Calculated properties

DFT-r2SCAN run on Nb at the Σ11 (113)[1-10] symmetric tilt grain boundary in bcc Mo, substituting for Mo 2.7 Å from the boundary plane, one solute atom per 0.99 nm² (remark: this method missed its lab check) finished: segregation energy ΔE_seg from a bulk Mo substitutional site (negative if bound) = -0.09 eV